Computed values

TiNbAl4 in P2 was studied in PET-MAD-S 1.6 (machine-learned potential), where its frequency of the lowest Γ-point optical mode (negative values denote imaginary frequencies) equals -100.2 cm^-1.

Within PET-OMat-S (machine-learned potential), Ti5RhAl10 in P4mm is found to have a frequency of the lowest Γ-point optical mode (negative values denote imaginary frequencies) of 83.17 cm^-1.

Within LAK, hexagonal-diamond Ge (ε_biax = +2.4% in the (0001) plane) is found to have a frequency of the lowest Γ-point optical mode (negative values denote imaginary frequencies) of 62.49 cm^-1.

Within GGA-PBE, orthorhombic PbSrHfSnO₆ in Pmmm, no. 47 is found to have a frequency of the lowest Γ-point optical mode (negative values denote imaginary frequencies) of -146.8 cm^-1.

Within GGA-PBE, an ultrathin sheet of ZrSe₂ (uniaxial ε = -2.4% along the shortest lattice translation) is found to have a frequency of the lowest Γ-point optical mode (negative values denote imaginary frequencies) of 88.24 cm^-1.

Within PET-OMat-S+D3(BJ) (machine-learned potential), GaN is found to have a frequency of the lowest Γ-point optical mode (negative values denote imaginary frequencies) of 143.1 cm^-1.

Within PET-MAD-S 1.6 (machine-learned potential), rhombohedral YAlO₃ in R3̄c, no. 167 (at a pressure of 2.5 GPa) is found to have a frequency of the lowest Γ-point optical mode (negative values denote imaginary frequencies) of 43.35 cm^-1.

rhombohedral ordered In₀.₅Ga₀.₅Se₀.₅Te₀.₅ in R3m, no. 160 (ε_biax = +2.4% in the (0001) plane) was studied in PBE+D3(BJ), where its frequency of the lowest Γ-point optical mode (negative values denote imaginary frequencies) equals 39.95 cm^-1.

1T-SnSe₂ (ε_biax = -3% in the (0001) plane) was studied in SevenNet-0+D3(BJ) (machine-learned potential), where its frequency of the lowest Γ-point optical mode (negative values denote imaginary frequencies) equals 118.8 cm^-1.

orthorhombic Zn₂SnO₄ in Pbam, no. 55 was studied in GGA-PBE, where its frequency of the lowest Γ-point optical mode (negative values denote imaginary frequencies) equals 50.73 cm^-1.

Within PET-MAD-S 1.6 (machine-learned potential), tetragonal ZrSiS in P4/nmm, no. 129 (+0.8% [100] uniaxial strain) is found to have a frequency of the lowest Γ-point optical mode (negative values denote imaginary frequencies) of 131.5 cm^-1.

Within SevenNet-l3i5 (machine-learned potential), an ultrathin sheet of WSe₂ is found to have a frequency of the lowest Γ-point optical mode (negative values denote imaginary frequencies) of 128.4 cm^-1.

Within GGA-PBE, a sheet of Sb2Te3 (+1.6% uniaxial strain along a shortest lattice vector) is found to have a frequency of the lowest Γ-point optical mode (negative values denote imaginary frequencies) of 44.44 cm^-1.

Within PET-OMat-S (machine-learned potential), trigonal ordered CuIn₀.₅Ga₀.₅O₂ in P3̄m1, no. 164 (ε_biax = +1.6% in the (101̄0) plane) is found to have a frequency of the lowest Γ-point optical mode (negative values denote imaginary frequencies) of 44.17 cm^-1.

Within GGA-PBE, trigonal ordered ZnS₀.₅Se₀.₅ in P3m1, no. 156 (ε_biax = +0.5% in the (0001) plane) is found to have a frequency of the lowest Γ-point optical mode (negative values denote imaginary frequencies) of 60.90 cm^-1, an average high-frequency dielectric constant of 6.514 and a mean long-wavelength refractive index of 2.552.

LiAlCr4S8 in F-43m was studied in MACE-MPA-0 (machine-learned potential), where its frequency of the lowest Γ-point optical mode (negative values denote imaginary frequencies) equals 112.7 cm^-1.